[r²SCAN ΔSCF on r²SCAN+rVV10 geometries] clean Ir(111), surface Ir atom (bonded to 9 Ir, and to Cl of the adsorbate; level with the adsorbate-free surface's top heavy atom; one of 4 alike) beside reacted WOCl4 (split into Cl3OW (on Ir) and Cl (on Ir)), θ = 0.98 nm⁻² (remark: its lab check passed, but had no case like this; other products may be lower): binding energy E_b of the iridium 4f7/2 level with respect to the Fermi energy after calibration to one experimental line = 60.47 eV, binding energy offset of the iridium 4f7/2 photoemission peak from the substrate's own peak = -0.33 eV, Ir 4f7/2 core-level shift excluding final-state screening, relative to the same line of the substrate = -0.33 eV, core-hole screening contribution to the Ir 4f7/2 BE shift relative to the substrate signal = 0.00 eV